Computed values

Rb3H2I [P-3m1, #164] / r²SCAN+rVV10 / principal component of the electric field gradient at the hydrogen site: -0.023 ×10²¹ V/m² / electric field gradient asymmetry η at the hydrogen nucleus: 0.00 / magnitude of the H quadrupole coupling constant: 0.0016 MHz / highest-frequency H NQR line: 0.0012 MHz / principal component of the electric field gradient at the iodine site: 9.89 ×10²¹ V/m² / electric field gradient asymmetry η at the iodine nucleus: 0.00
Au6PdMg [P-6m2, #187] / r2SCAN / principal component of the electric field gradient at the magnesium site: -0.26 ×10²¹ V/m² / electric field gradient asymmetry η at the magnesium nucleus: 0.00 / magnitude of the Mg quadrupole coupling constant: 1.26 MHz / highest-frequency Mg NQR line: 0.379 MHz / principal component of the electric field gradient at the palladium site: 0.65 ×10²¹ V/m² / electric field gradient asymmetry η at the palladium nucleus: 0.00
Na3Ba7Pd2 [Cmmm] / r2SCAN / principal component of the electric field gradient at the palladium site: 0.67 ×10²¹ V/m² / electric field gradient asymmetry η at the palladium nucleus: 0.00 / magnitude of the Pd quadrupole coupling constant: 10.6 MHz / highest-frequency Pd NQR line: 3.19 MHz
AuCo2Y3 [P4/mmm, #123] / r2SCAN / principal component of the electric field gradient at the cobalt site: 0.90 ×10²¹ V/m² / electric field gradient asymmetry η at the cobalt nucleus: 0.00 / magnitude of the Co quadrupole coupling constant: 9.15 MHz / highest-frequency Co NQR line: 1.96 MHz
CoNiCuSe4 [Imma, #74] / r2SCAN / principal component of the electric field gradient at the copper site: 0.54 ×10²¹ V/m² / electric field gradient asymmetry η at the copper nucleus: 0.63 / magnitude of the Cu quadrupole coupling constant: 2.89 MHz / highest-frequency Cu NQR line: 1.54 MHz / principal component of the electric field gradient at the nickel site: -2.15 ×10²¹ V/m² / electric field gradient asymmetry η at the nickel nucleus: 0.22
Sn2Ni3Sr [P63/mmc, #194] / r2SCAN / principal component of the electric field gradient at the strontium site: -2.39 ×10²¹ V/m² / electric field gradient asymmetry η at the strontium nucleus: 0.00 / magnitude of the Sr quadrupole coupling constant: 17.6 MHz / highest-frequency Sr NQR line: 2.94 MHz / principal component of the electric field gradient at the tin site: 2.01 ×10²¹ V/m² / electric field gradient asymmetry η at the tin nucleus: 0.00
Cu4Pd3Sc2 [C2/m, #12] / r2SCAN / principal component of the electric field gradient at the scandium site: 1.23 ×10²¹ V/m² / electric field gradient asymmetry η at the scandium nucleus: 0.26 / magnitude of the Sc quadrupole coupling constant: 6.53 MHz / highest-frequency Sc NQR line: 1.39 MHz
Pd5NiSe8 [F-43m, #216] / r2SCAN / principal component of the electric field gradient at the nickel site: 0.00 ×10²¹ V/m²